Q: What does r2SCAN on HSE06 geometries give for a N-on-Al antisite in aluminium nitride (charge +3, spin 1/2, about Cs symmetry, nucleus: Al with 4 N at 1.88 to 1.91 Å, 4.77 Å from the atom with the most spin, mean of 2 alike) (remark: the isotropic part lacks core polarization)?
A: The a_iso(²⁷Al) is 1.39 MHz and the ²⁷Al dipolar hyperfine coupling b (A∥ = a_iso + 2b) is 0.22 MHz.

Q: What does HSE06 give for P on the Al site in alpha-aluminum(III) oxide in R-3c (charge -3, spin 1/2, about C1 symmetry, nucleus: Al with 3 O at 1.79 Å, 2.31 Å from the atom with the most spin) (remark: this charge is never the stable one; the isotropic part lacks core polarization)?
A: The a_iso(²⁷Al) is -24.9 MHz and the ²⁷Al dipolar hyperfine coupling b (A∥ = a_iso + 2b) is -0.41 MHz.